Calculated properties

Crystal  Symmetry  Case  Theory  Remark  Result  experimental value
Ir-Pt-Rh-Co compound IrPtRh<sub>4</sub>Co<sub>6</sub>  P1  -  DFT-r2SCAN  -  enthalpy of formation -0.02 eV/atom  -
cubic cesium hexafluoroaluminate  -  (110)-oriented surface, d<sub>slab</sub> = 13.0 Å  DFT-r2SCAN  -  IP 6.79 eV  -
CdZn<sub>2</sub>Se<sub>3</sub> (cadmium zinc selenide)  P3m1  tellurium at the selenium position (next to 4 Zn), site fraction 1/12  DFT-PBE  -  lattice parameter a 4.179 angstrom; lattice constant c 10.29 angstrom; ⟨d⟩ from the doped site to its 4 NNs 2.637 angstrom; per-atom volume change ΔV/V<sub>0</sub> 1.900 %  -
SnGe (tin germanide)  R-3m  phosphorus at the germanium position, 7.14% P-doped  LAK  -  average DOS within approximately ±0.4 eV of the Fermi level 0.114 states/eV per atom  -
AlGa<sub>2</sub>N<sub>3</sub> (aluminum gallium nitride)  Imm2  (100)-oriented surface, d<sub>slab</sub> = 7.9 Å  DFT-r2SCAN  -  avg. NN distance r<sub>NN</sub> 1.864 angstrom; film thickness (nucleus to nucleus) 6.352 angstrom; shortest interatomic distance 1.786 angstrom  -
Hf<sub>4</sub>CN  Cmmm  (010)-oriented surface, d<sub>slab</sub> = 11.4 Å  DFT (LDA)  doubtful: it includes the strain energy of another functional's geometry  E<sub>surf</sub> 2.61 J m-2  -
B1 indium phosphide  -  -  vdW-DF-cx  -  calculated energy gap 0.00 eV  InP (phase not stated): band gap 1.35 eV (p-type layer)
molybdenum mononitride  P6<sub>3</sub>/mmc  (11-20)-oriented surface, d<sub>slab</sub> = 4.3 Å  DFT-PBE  -  avg. NN distance r<sub>NN</sub> 2.072 angstrom; film thickness (nucleus to nucleus) 2.737 angstrom; shortest interatomic distance 2.045 angstrom  -